Computed values

ScZrRh2 (Fm-3m) was studied in HSEsol, where its theoretical E$_{gap}$ equals 0.00 eV. Within LC-ωPBE, Ir substituting for Ta in Ba3SrTa2O9 (P-3m1) (1 in 4) is found to have a total spin moment m$_s$ of the cell of 2 μB and a maximum spin magnetic moment on a single atom of 1.346 μB. The (11$\bar{2}$0) facet of Cu1 Mg1 P1 (P6$_3$mc) (film thickness 11.8 Å) was studied in sX-LDA (remark: doubtful: it includes the strain energy of another functional's geometry), where its E$_{surf}$ equals 0.80 J/m². Se substituting for Te in Sn3AsTe2 (P-1) (1 in 12) was studied in DFT (r2SCAN) (remark: doubtful: it includes the strain energy of another functional's geometry), where its substitutional energy equals -0.28 eV. Within DFT (r2SCAN), a (11$\bar{2}$0) slab of Au2 Bi2 In1 Sb1 (around 9 Å in thickness, indices relative to the ordered structure's axes, outermost In exchanged for Ag) is found to have a vacuum work function of 4.28 eV. Within rVV10, the (1 1 0) facet of Al2 Au2 U1 (Cmme) (film thickness 8.5 Å) (remark: not the ground state) is found to have a vacuum work function of 4.28 eV. Within HISS, the (1 0 0) facet of cadmium(II) selenide (CdSe) (P4$_2$/mnm) (film thickness 11.1 Å) (remark: doubtful: it includes the strain energy of another functional's geometry) is found to have an E$_{surf}$ of 0.23 J/m². Within DFT (PBEsol), Sn4As3Se (Cmmm) is found to have a density of states within about 0.4 eV of the Fermi energy of 0.446 states/eV per atom.